First-principles data

| crystal | symmetry | method | remark | excess enthalpy over a mechanical mixture of I$\bar{4}$2d LiBSe$_2$ and I$\bar{4}$2d LiBS$_2$ [meV/atom] |
|---|---|---|---|---|
| Li2B2Se3S | C2 | r2SCAN+D3(BJ) | doubtful: it includes the strain energy of another functional's geometry | 1.986 |
| ordered LiBSe$_{0.5}$S$_{1.5}$ | #5 | PBEsol+SOC | doubtful: it includes the strain energy of another functional's geometry | 1.719 |